DFT results

Within DFT-LDA, ordered In0.5Al0.5N in P-4m2 is found to have a harmonic mean of the directional hole effective masses of 0.353 m_e. In experiments on ZnS (P63mc), the band gap is 3.91 eV (2H, 2 K, gap at Gamma). wurtzite ZnS in P63mc was studied in PBE0@PBE, where its calculated Eg (direct) equals 4.200 eV. Within PET-OMAD-S (machine-learned potential), a two-dimensional (2D) nanosheet of ordered Sn0.5Ge0.5Se2 (biaxial strain ε∥ = -1.2%) (remark: without LO-TO splitting) is found to have a maximum zone-center phonon frequency (no LO-TO splitting) of 274 cm^-1. Within DFT-LDA, NbWSSe3 in P3m1 (+1% (0001) biaxial strain, out-of-plane dimension fixed) is found to have an electronic density of states near the Fermi level (within about 0.2 eV) of 0.467 states/eV per atom. Pt3Zn2Al in P4/mmm was studied in DFT (PBE) (remark: doubtful: the k-mesh, or the interpolation on it, may be too coarse), where its electronic density of states near the Fermi level (within about 0.2 eV) equals 0.236 states/eV per atom. Ge2Au2Te5 in P-3m1 was studied in r2SCAN+rVV10, where its ΔEf equals 0.0 eV/atom. vanadium disilicide in I4/mmm (in the MoSi2 lattice) was studied in DFT (PBE), where its electronic density of states near the Fermi level (within about 0.2 eV) equals 0.431 states/eV per atom. Within r2SCAN meta-GGA, CdHg2Se3 in Cm (remark: doubtful: it includes the strain energy of another functional's geometry) is found to have a ΔEf of -0.4 eV/atom.